Q: What does DFT-PBEsol give for a two-dimensional crystal of TiHfSe2Te2 (+2% in-plane biaxial strain)?
A: The energy relative to the unstrained cell is 6.255 meV/atom and the mean in-plane stress, positive in tension is 1.231 N/m.

Q: What does MEAM (force field) give for Fe2Co3Ni3 (P4mm) (-1.5% uniaxial strain along [110])?
A: The energy relative to the unstrained cell is 2.180 meV/atom and the uniaxial stress, positive in tension is -4.234 GPa.